Computed values

DFT-r2SCAN predicts that La3RuIn [Pm-3m] has a net magnetization of 0.00 μB per atom. r2SCAN+rVV10 gives Cl$_2$F$_4$NaSb [P$\bar{1}$, triclinic] a net magnetization of 0.00 μB per atom. DFT-r2SCAN gives BC$_4$PSi$_4$ [P3m1, trigonal] a net magnetization of 0.00 μB per atom. DFT-r2SCAN predicts that LaRh$_3$ [R$\bar{3}$m, rhombohedral] has a net magnetization of 0.00 μB per atom. r2SCAN+rVV10 predicts that BaCsInTe$_3$ [Cmcm, orthorhombic] has a net magnetization of 0.00 μB per atom. DFT-PBE predicts that BaY4In3Sn2 [P4/mmm] has a net magnetization of 0.00 μB per atom. r2SCAN+rVV10 predicts that CuO$_4$Tc [Cmcm, orthorhombic] has a net magnetization of 0.00 μB per atom. r2SCAN+rVV10 gives BaO$_3$Zr [R$\bar{3}$, rhombohedral] a net magnetization of 0.00 μB per atom.